First-principles data

Task: estimate the PBEsol result for Nb_6 cluster on monolayer WS$_2$ (putative global minimum, unreacted with the surface) (remark: the same calculation in r2SCAN+rVV10 missed its lab check; the intact adatom is only metastable).
Answer: binding energy per atom against isolated adatoms (positive if bound) 2.76 eV and energy to detach one atom as an isolated adatom 3.77 eV

Task: estimate the rev-vdW-DF2//r2SCAN+rVV10 result for the reaction Ga(hfac)3* → Ga vacancy + Ga(hfac)3(g) at a top Ga atom (originally bonded to 6 F) on hexacoordinate site on the (01$\bar{1}$2) face of GaF$_3$ (2.01 nm^2 surface supercell) (remark: not checked against measurements; a state may be metastable).
Answer: desorption energy of the etch product 1.67 eV

Q: What does HSE06+D3(BJ)//r2SCAN+rVV10 give for a 4-atom Ti cluster on bare rutile TiO2(110) (lowest form found, unreacted with the surface) (remark: the same calculation in r2SCAN+rVV10 missed its lab check; a larger cell may hold a lower, longer shape; rests on an intact structure that is metastable against reacting with the surface; the program warned about an electronic state; its magnetic state differs between methods; depends on the slab's thickness)?
A: The binding energy per atom against free atoms (positive if bound) is 4.60 eV and the energy to split into adsorbed clusters of 2 and 2 atoms is -0.05 eV.

Task: estimate the RPBE on r2SCAN geometries result for vacancy-mediated Ca diffusion in cubic AlSc (Pm$\bar{3}$m, no. 221) (substitutional on the Sc site, paired with a Sc vacancy, chemical potentials limited by the elemental phases or spontaneous vacancy formation, competing compounds neglected) (remark: the same calculation in r2SCAN missed its lab check; the whole cell distorts, so it may depend on the cell's size; an upper bound; diffusion in real samples may be far faster).
Answer: activation energy of diffusion with equilibrium vacancies (Sc-rich) 2.46 eV and activation energy of diffusion with equilibrium vacancies (Al-rich) 1.59 eV

Task: estimate the HSE06 result for In on Si's site next to interstitial Cr in diamond cubic Si (Fd-3m) (charge +1, spin 2, about Cs symmetry, nucleus: Cr with 9 Si at 2.52 to 2.85 Å and 1 In at 2.61 Å, part of the defect and with the most spin) (remark: transition-metal guests' couplings missed their lab check; the orbital term is left out, and may be large).
Answer: principal ⁵³Cr hyperfine value (smallest in size) 12.2 MHz, principal ⁵³Cr hyperfine value (middle in size) 20.0 MHz, principal ⁵³Cr hyperfine value (largest in size) 20.7 MHz and core-polarization part of the isotropic ⁵³Cr hyperfine coupling 50.6 MHz

Q: What does rev-vdW-DF2 give for the band of the antisymmetric Ge-B stretch of BH2 bonded to two Ge (mixed with the motion of the slab's own bonds; one mode per cell) at the reacting site after the step B2H6(g) → BH3* + BH3(g) (at two bonded surface atoms (bare Ge and bare Ge)) on Ge(110) covered with hydrogen except at the reacting site (supercell cross-section 1.4 nm²) (remark: the product may have lower forms)?
A: The harmonic wavenumber is 266 cm-1.

Task: estimate the r2SCAN+rVV10 result for an M-phase (P21/c) HfO$_2$ (001) film with 6 layers of metal ions and vacuum on both sides (2×1 cell, bare faces, 2 yttrium in place of hafnium and 1 oxygen vacancy per 53 Å² cell, dopants in the first cation layer from the surface) (remark: not checked against measurements).
Answer: mean change on doping in the bond vectors of cation layer 1 (counted from the face near the dopants) 0.68 Å, mean change on doping in the bond vectors of cation layer 2 (counted from the face near the dopants) 0.17 Å, mean change on doping in the bond vectors of cation layer 3 (counted from the face near the dopants) 0.07 Å, mean change on doping in the bond vectors of cation layer 4 (counted from the face near the dopants) 0.03 Å, mean change on doping in the bond vectors of cation layer 5 (counted from the face near the dopants) 0.02 Å and mean change on doping in the bond vectors of cation layer 6 (counted from the face near the dopants) 0.01 Å

Q: What does PBEsol give for Sb at the coincidence interface of Mo(001) with TiN(001) (one solute atom per 0.79 nm², matched at 8:9 surface cells, rotated by 45°, TiN strained by -0.7% and -0.7%) (remark: the same calculation in r2SCAN missed its lab check; an idealized interface, with no sites tried inside the TiN)?
A: The Rice-Wang change in the work of separation per solute atom (negative if embrittling) (solute on the Mo fracture surface) is -2.12 eV.

Q: What does HSE06 give for O vacancy with added S near the amorphous SiO$_2$/amorphous InGaZnO$_4$ interface (z = 5.6 Å into amorphous SiO$_2$, with z = 0 at interface 1) (remark: one site in one model; this method missed its lab check)?
A: The isotropic S-33 hyperfine coupling of the atom with the most spin (charge state +1) is 9.3 MHz.

Task: estimate the rev-vdW-DF2 on r2SCAN+rVV10 geometries result for one Kr atom in amorphous phase of GeS$_2$ (remark: not checked against measurements; a learned potential made the glass; in some cells what the saddle joins is unconfirmed, or the barrier is only a lower bound for its path).
Answer: barrier to permeation (highest point of the easiest path through the glass, relative to the free gas, median over 5 cells) 0.66 eV and barrier to diffusion (highest point of the easiest path through the glass, relative to the lowest site, median over 5 cells) 0.93 eV

Q: What does LAK on r2SCAN geometries give for an O atom (bonded to 3 In and 1 Zn; 2.74 Å from the defect) at an O vacancy holding one H (charge +1; as H on metal; the missing O was bonded to 1 In, 1 Ga and 2 Zn; nearest metals Zn at 1.9 Å, Zn at 2.0 Å, Ga at 2.1 Å, In at 2.4 Å and In at 3.3 Å) in amorphous 2:3:1 indium-gallium-zinc oxide (remark: such values missed their lab check; a learned potential made the glass)?
A: The quadrupole coupling C_Q of ¹⁷O is 1.43 MHz.

Task: estimate the r2SCAN on r2SCAN+rVV10 geometries result for an O atom (in HO2; bonded to H and O, and to In of the surface) of reacted H2O2 (split into HO2 (on In) and H (on O)) on bare (111) slab of bixbyite-phase In$_2$O$_3$ (coverage 0.56 × 10¹⁴ cm⁻²) (remark: other products may be lower).
Answer: Bader charge of O (ground state) -0.74 e